Simulation summary

Calculations on Mo3S8W (space group Cm, No. 8) (uniaxially strained by +1% along [010]) with vdW-DF-cx yield an energy relative to the unstrained cell of 1.163 meV/atom and a uniaxial stress, positive in tension of 2.096 GPa.
Calculations on NbO8Ti3 (space group P2/m, No. 10) (-3% (100) biaxial strain) with SevenNet-l3i5 (machine-learned potential) yield an energy relative to the unstrained cell of 16.41 meV/atom and a mean in-plane stress, positive in tension of -8.038 GPa.
With MACE-MPA-0 (machine-learned potential), we obtain for Ta2W2CN (space group P2/m) (+1.5% uniaxial strain along [100]) an energy relative to the unstrained cell of 2.738 meV/atom and a uniaxial stress, positive in tension of 4.588 GPa.
With DFT-PBEsol, we obtain for Cd3SeTe2 (space group P3m1, No. 156) (uniaxially strained by -1.2% along [0001]) an energy relative to the unstrained cell of 0.758 meV/atom and a uniaxial stress, positive in tension of -0.603 GPa.
Calculations on Hf2O8TiZr (space group I-42m, No. 121) (uniaxially strained by +1.6% along [100], zero transverse strain) with PET-OMAD-S (machine-learned potential) yield an energy relative to the unstrained cell of 3.099 meV/atom and a uniaxial stress, positive in tension of 5.743 GPa.
Calculations on Pb5S6Sn5Te4 (space group Cm, No. 8) (+1.2% (100) biaxial strain) with DFT-PBE yield an energy relative to the unstrained cell of 2.143 meV/atom and a mean in-plane stress, positive in tension of 0.917 GPa.
With PET-MAD-S 1.6 (machine-learned potential), we obtain for As2Ba2O2Zn3 (space group I4/mmm, No. 139) (-1.5% (100) biaxial strain) an energy relative to the unstrained cell of 3.336 meV/atom and a mean in-plane stress, positive in tension of -1.889 GPa.
Calculations on HfO4Ti (space group C2/m, No. 12) (+1.2% (001) biaxial strain) with MACE-MPA-0 (machine-learned potential) yield an energy relative to the unstrained cell of 2.700 meV/atom and a mean in-plane stress, positive in tension of 2.753 GPa.
Calculations on Tl2SnCl6 (space group Fm-3m) (+0.8% biaxial strain in the (110) plane) with DFT-PBE yield an energy relative to the unstrained cell of 0.241 meV/atom and a mean in-plane stress, positive in tension of 0.166 GPa.
Calculations on Al2Ga3InN6 (space group Cm, No. 8) (+2% (001) biaxial strain) with PET-OMat-S+D3(BJ) (machine-learned potential) yield an energy relative to the unstrained cell of 9.228 meV/atom and a mean in-plane stress, positive in tension of 6.096 GPa.
With optB88-vdW, we obtain for gamma-N5P3 (uniaxially strained by -2.4% along [001]) an energy relative to the unstrained cell of 3.205 meV/atom and a uniaxial stress, positive in tension of -4.778 GPa.
With DFT (LDA), we obtain for 2H-Se2W (space group P6_3/mmc, No. 194) (+1% (0001) biaxial strain) an energy relative to the unstrained cell of 2.713 meV/atom and a mean in-plane stress, positive in tension of 2.388 GPa.